Computed values

C$_{6}$H$_{12}$N$_{2}$S$_{4}$ in #2, at a pressure of 2 GPa | rVV10 | average volume per atom 10 Å³/atom
Cu$_{2}$SrSiS$_{4}$ in #112, at a pressure of 4.5 GPa | PBEsol | average volume per atom 19 Å³/atom
SiBi$_{4}$Se$_{7}$ in #164, biaxially strained by -4.5% in the (0001) plane | rVV10 | average volume per atom 27 Å³/atom
Cu$_{4}$ScCa$_{2}$Ge$_{3}$ in #115 | SCAN+rVV10 | average volume per atom 18 Å³/atom